With HSE06@PBE, we obtain for the (11-20) surface plane of ordered Mg0.25Zn0.75O (P3m1) (6.5-Å-thick slab) an electron affinity of 3.8 eV. Calculations on the (100) surface of In4AlP2As3 (C2) (14.0 Å film) with SCAN yield an electron affinity of 3.5 eV. Calculations on a (101) film of HfO2 (about 9 Å thick) with TPSS yield an electron affinity of 2.3 eV. Calculations on the (1 0 1) surface plane of SnSi2 (I4_1/amd) (H-capped slab of thickness 8.0 Å) with DFT-PBEsol yield an electron affinity of 3.7 eV. With LAK, we obtain for the (1 0 0) surface plane of ordered Ge0.5Si0.5O2 (Pmn2_1) (8.4-Å-thick slab) an electron affinity of 5.5 eV. With DFT-HSE06, we obtain for a sheet of r-boron nitride (R3m) (layer number N = 1) an electron affinity of 1.0 eV. In experiments on BN (cubic, F-43m), the electron affinity is -0.3 eV. Calculations on the (11-20) surface plane of B2AsSb (R3m) (3.5-Å-thick slab) with RPBE yield an electron affinity of 3.7 eV. With DFT-PBEsol, we obtain for the (1 1 0) surface plane of zinc-blende aluminium arsenide (F-43m) (8.0-Å-thick slab) an electron affinity of 4.4 eV. In the lab, AlAs (F-43m) shows an electron affinity of 3.5 eV (300 K). Calculations on the (11-20) surface plane of ordered Si0.5Ge0.25Sn0.25 (P3m1) (H-capped slab of thickness 4.1 Å) with AM05 yield an electron affinity of 2.7 eV. Calculations on the (010) surface of SnGeSb2Te5 (Cm) (12.4 Å film) with DFT-PBEsol yield an electron affinity of 3.9 eV. With revPBE, we obtain for the (1 1 0) surface plane of B1 sodium hydride (8.5-Å-thick slab) an electron affinity of 1.2 eV. With DFT-PBE, we obtain for the (11-20) surface plane of BiAgBa (P6_3/mmc) (4.9-Å-thick slab) an electron affinity of 2.8 eV.